Computed values

We ran r²SCAN+rVV10 on monoclinic PdSe6V2 [No. 12] and found that its interband ε2 (3 eV) is 15 and its interband ε2 (5 eV) is 6.8. When tetragonal Au3Ga4PtY2 [No. 115] is calculated with r²SCAN, the interband ε2 (3 eV) is 10 and the interband ε2 (5 eV) is 6.7. We ran r²SCAN on monoclinic Co3MgP2 [No. 12] and found that its interband ε2 (0.5 eV) is 45, its interband ε2 (0.75 eV) is 45, its interband ε2 (1 eV) is 32, its interband ε2 (1.25 eV) is 29, its interband ε2 (1.5 eV) is 28 and its interband ε2 (2 eV) is 19. When monoclinic Ag3Br6I2Th [No. 12] is calculated with r²SCAN+rVV10, the interband ε2 (3 eV) is 0.42 and the interband ε2 (5 eV) is 3.4.